DFT results

Formula, Space group, Method, Result
magnesium cadmium selenide (MgCd₄Se₅), I-4, r2SCAN+rVV10, rms displacement along one axis at 298 K (Mg) 0.132 Å; rms displacement along one axis at 298 K (Cd) 0.145 Å; rms displacement along one axis at 298 K (Se) 0.126 Å
Li₃VO₄·6H₂O, R3, r²SCAN, rms displacement along one axis at 298 K (Li) 0.142 Å; rms displacement along one axis at 298 K (V) 0.106 Å; rms displacement along one axis at 298 K (O) 0.136 Å; rms displacement along one axis at 298 K (H) 0.170 Å
mercury beryllium telluride (HgBeTe₂), Cm, r2SCAN+rVV10, rms displacement along one axis at 298 K (Hg) 0.159 Å; rms displacement along one axis at 298 K (Be) 0.120 Å; rms displacement along one axis at 298 K (Te) 0.113 Å
MoOF₃, Cm, r2SCAN+U+rVV10, rms displacement along one axis at 298 K (Mo) 0.072 Å; rms displacement along one axis at 298 K (O) 0.094 Å; rms displacement along one axis at 298 K (F) 0.117 Å
CuAu₂PS₄, P1, r²SCAN, rms displacement along one axis at 298 K (Cu) 0.146 Å; rms displacement along one axis at 298 K (Au) 0.130 Å; rms displacement along one axis at 298 K (P) 0.094 Å; rms displacement along one axis at 298 K (S) 0.112 Å
ZnSnAsP, Cc, r²SCAN, rms displacement along one axis at 298 K (Zn) 0.105 Å; rms displacement along one axis at 298 K (Sn) 0.090 Å; rms displacement along one axis at 298 K (As) 0.090 Å; rms displacement along one axis at 298 K (P) 0.090 Å
Ag₂BeGeSe₄, I-4, r²SCAN, rms displacement along one axis at 298 K (Ag) 0.171 Å; rms displacement along one axis at 298 K (Be) 0.118 Å; rms displacement along one axis at 298 K (Ge) 0.100 Å; rms displacement along one axis at 298 K (Se) 0.116 Å
laffittite (AgHgAsS₃), -, r²SCAN, rms displacement along one axis at 298 K (Ag) 0.184 Å; rms displacement along one axis at 298 K (Hg) 0.177 Å; rms displacement along one axis at 298 K (As) 0.119 Å; rms displacement along one axis at 298 K (S) 0.124 Å